Simulation summary

Tl$_2$UPuBr$_8$ (P2/m, monoclinic) by r2SCAN+U → distance between the nearest plutonium and bromine atoms 2.82 angstrom, distance between the nearest uranium and bromine atoms 2.87 angstrom, distance between the nearest thallium and bromine atoms 3.26 angstrom
IrAl$_3$ (P6$_3$/mmc, hexagonal) by DFT (r2SCAN) → 5d-projected electron count per Ir site in the occupied bands 8.2, E$_F$-referenced center of mass of the occupied Ir 5d partial DOS -4.49 eV, 3p-projected electron count per Al site in the occupied bands 2.2, E$_F$-referenced center of mass of the occupied Al 3p partial DOS -5.09 eV
Bi$_2$ScInO$_6$ (R3, rhombohedral) by DFT (r2SCAN) → formation energy per atom -2.04 eV/atom
Zr3NiIr2ZnIn2 (Amm2) by DFT (r2SCAN) → intensity reflection coefficient at 450 nm 52 %, intensity reflection coefficient at 550 nm 55 %, intensity reflection coefficient at 633 nm 54 %, intensity reflection coefficient at 650 nm 54 %
IrInGa (Pnma, orthorhombic) by DFT (r2SCAN) → intensity reflection coefficient at 450 nm 44 %, intensity reflection coefficient at 550 nm 47 %, intensity reflection coefficient at 633 nm 49 %, intensity reflection coefficient at 650 nm 51 %
C26H24Cl2CoN8O10S2 (P-1) by r2SCAN+rVV10 → 3d-projected electron count per Co site in the occupied bands 7.2, centre of gravity of the occupied Co 3d states with respect to the top of the valence band -1.84 eV, 2p-projected electron count per C site in the occupied bands 2.6, centre of gravity of the occupied C 2p states with respect to the top of the valence band -5.50 eV, 2p-projected electron count per O site in the occupied bands 4.7, centre of gravity of the occupied O 2p states with respect to the top of the valence band -4.26 eV
Rb$_2$PuSe$_3$ (C2/m, monoclinic) by r2SCAN+rVV10 → Pu spin moment magnitude (with SOC) 4.03 Bohr magnetons, total spin moment (SOC included) 3.88 μB per formula unit
Fe$_4$Nb$_2$O$_9$ (Cc, monoclinic) by r2SCAN+U shifted to the HSE06 gap → n(589 nm) at 4° from c 2.31, RI at 589 nm (almost normal to the bc plane) 2.42, refractive index n$_b$ at 589 nm 2.43
La$_2$NiPd$_3$Sb$_4$ (P-4m2, tetragonal) by DFT (r2SCAN) → optical dielectric constant (real part, 633 nm) 1.2, ε$_2$ at 633 nm 16
Sr$_2$PtZnN (P2$_1$/m, monoclinic) by DFT (r2SCAN) → density of states at the Fermi energy including spin-orbit interaction 0.39 per eV per atom
Sc3Pd2CuAl3 (P-62m) by DFT (r2SCAN) → D(E$_F$) 0.54 per eV per atom
CaNi$_2$Si (Pmmn, orthorhombic) by DFT (r2SCAN) → bare Drude plasma energy 4.39 eV, smallest principal Drude plasma energy ħω_p 1.27 eV, energy of the lowest plasmon mode 14.17 eV, −ε′/ε″ (633 nm) 0.07, percentage of solar radiation absorbed by an opaque slab 43 %, visible light transmission (VLT) through a 10 nm film 30 %